DFT results

formula	space group	case	theory	remark	result
hafnon (HfSiO4)	-	Ti at the Hf position, charge +1, spin 1/2, about C1 symmetry, nucleus: Ti with 7 O at 1.93 to 2.23 Å, part of the defect, 2.82 Å from the atom with the most spin	HSE06	transition-metal guests' couplings missed their lab check	isotropic ⁴⁷Ti hyperfine coupling a 1.18 MHz; axial ⁴⁷Ti hyperfine coupling b (A∥ = a + 2b) -0.14 MHz
tetragonal TiSrO3	-	Mn at the Ti position, charge -2, spin 5/2, about Ci symmetry, nucleus: Ti with 6 O at 1.81 to 2.03 Å, 3.88 Å from the atom with the most spin, mean of 4 alike	DD-PBE0 on HSE06 geometries	hardly checked against measurements for such a metal; some of the distortion may be the host's own	isotropic ⁴⁷Ti hyperfine coupling a -0.16 MHz; axial ⁴⁷Ti hyperfine coupling b (A∥ = a + 2b) -0.17 MHz
rutile TiO2	-	Mn at the Ti position, charge 0, spin 3/2, about D2h symmetry, nucleus: Ti with 6 O at 1.92 to 2.00 Å, 3.56 Å from the atom with the most spin, mean of 4 alike	HSE06	hardly checked against measurements for such a metal	isotropic ⁴⁷Ti hyperfine coupling a -0.29 MHz; axial ⁴⁷Ti hyperfine coupling b (A∥ = a + 2b) -0.12 MHz
cubic Y2O3	Ia-3	Ti on Y's site, charge 0, spin 1/2, on the Y site with 6 O at a mean 2.28 Å, about S6 symmetry, nucleus: Ti with 6 O at 2.14 to 2.16 Å, part of the defect and with the most spin	PBEsol on HSE06 geometries	transition-metal guests' couplings missed their lab check; much of the isotropic part may be the PAW potential's error; the orbital term is left out, and may be large	isotropic ⁴⁷Ti hyperfine coupling a 20.3 MHz